DFT results

Compound & Case & Functional & Remark & +1/0 trap level above the Si0.25Ge0.75 valence band edge [eV] \\
\hline
interstitial H near the interface of SiO2 on relaxed Si0.25Ge0.75(001) & 0.6 Å into the Si0.25Ge0.75 from interface 2, bonded to 2 Si at charge +1, bonded to 1 Si at charge -1 & r2SCAN meta-GGA & one site in one model; a metastable level in HSE06; its rebonding leaves an atom further out short of a bond; the same calculation in HSE06 missed its lab check & 0.34 \\